formula; system; theory; remark; IR intensity per cell from the dynamic dipole normal to the surface [km/mol]
hydroxylated (101) face of α-cristobalite SiO2 with 4.9 OH nm⁻² present as single silanols; "band of the skeletal bend at CH bonded to two C and Mg (the lower in wavenumber of 2 such; 2 modes per cell) at the reacting site after the step O-SiMe3* + MgCp2 → O-Mg(C5H5)* + Si(C5H5)Me3 (earlier: SiMe3(NMe2) binds at O-H and loses NMe2 as HNMe2), supercell cross-section 1.6 nm²"; DFT-PBEsol; "not checked against measurements; the product may have lower forms"; 0.4